Calculated properties

At the DFT-r2SCAN level, Ag at the Cu Σ3 (112)[11̄0] symmetric tilt GB (fcc) (1 solute atom per 0.63 nm²) (remark: only its sign was checked against measurements) shows a ΔW_sep per solute atom (Rice-Wang), as-cleaved solute site, negative for embrittlement of -0.17 eV and a ΔW_sep per unit area, no solute redistribution after cleavage of -0.04 J m⁻².
According to RPBE, H at the Σ13 (431)[1̄11] STGB in bcc Mo (1 solute atom per 1.01 nm²) (remark: only its sign in r2SCAN was checked against measurements) has a Rice-Wang ΔW_sep per solute, most favorable free-surface site on either side of the fracture (< 0 embrittling) of -0.70 eV.
According to DFT-PBEsol, Mo substitution for Cu at the (101)[010] symmetric tilt GB in CuAl₂ (θ phase) (1 solute atom per 0.92 nm²) (remark: not checked against measurements; a lower structure of the clean boundary exists) has a Rice-Wang ΔW_sep per solute, most favorable free-surface site on either side of the fracture (< 0 embrittling) of 0.01 eV.
According to DFT-r2SCAN, the C-doped (101̄2)[12̄10] symmetric tilt GB in hcp Ru (1 solute atom per 0.69 nm²) (remark: only its sign was checked against measurements) has a ΔW_sep per solute atom (Rice-Wang), as-cleaved solute site, negative for embrittlement of -0.39 eV and a ΔW_sep per unit area, no solute redistribution after cleavage of -0.09 J m⁻².
At the DFT-PBEsol level, C solute atom in the Σ9 (114)/[11̄0] symmetric tilt GB of face-centred cubic Rh (1 solute atom per 1.23 nm²) (remark: only its sign in r2SCAN was checked against measurements; the fracture surfaces are metastable) shows a Rice-Wang ΔW_sep per solute, most favorable free-surface site on either side of the fracture (< 0 embrittling) of -0.84 eV.
At the DFT-r2SCAN level, Al substituting for Ti at the coincidence interface of C54 TiSi2(001) with Ru(0001) (one solute atom per 0.79 nm², matched at 1:3 surface cells, rotated by 29.9°, Ru strained by 2% and 1.4%, with a the shortest axis and c the longest) (remark: this method missed its lab check; an idealized interface, with no sites tried inside the Ru; the conductor would break within itself first) shows a Rice-Wang embrittlement energy per solute atom, signed negative for embrittlers and positive for cohesion enhancers, solute ending up on the Ru fracture surface of -0.52 eV and a Δ(2γ_int), solute on the Ru fracture surface of -0.11 J m⁻².
According to DFT-PBEsol, NiAl (CsCl prototype), Σ3 (111)[11̄0] symmetric tilt grain boundary, Zr on Al site (1 solute atom per 0.57 nm²) (remark: not checked against measurements) has a Rice-Wang ΔW_sep per solute, most favorable free-surface site on either side of the fracture (< 0 embrittling) of -0.01 eV.
At the RPBE level, RuAl (CsCl prototype), Σ3 (112)[11̄0] symmetric tilt grain boundary, Ag on Al site (1 solute atom per 0.87 nm²) (remark: not checked against measurements; a lower, rearranged form isn't counted) shows a ΔW_sep per solute atom (Rice-Wang), as-cleaved solute site, negative for embrittlement of -1.06 eV.